First-principles data

Q: What does r²SCAN+rVV10 give for tetragonal SrRhSi (space group No. 129) (remark: metallic, and in good metals electrons carry most of the heat)?
A: The Pugh ratio (K/G) is 1.27, the longitudinal wave speed c_L is 4.17 km s⁻¹, the transverse speed of sound is 2.59 km s⁻¹, the average elastic wave velocity v_m is 2.85 km s⁻¹, the Debye temp. is 293 K and the amorphous limit of the lattice thermal conductivity is 0.62 W m⁻¹ K⁻¹.

Task: estimate the r²SCAN result for cubic K2Pt (space group No. 225).
Answer: Pugh ratio (K/G) 2.18, longitudinal wave speed c_L 2.55 km s⁻¹, transverse speed of sound 1.36 km s⁻¹, average elastic wave velocity v_m 1.52 km s⁻¹, Debye temp. 137 K and amorphous limit of the lattice thermal conductivity 0.27 W m⁻¹ K⁻¹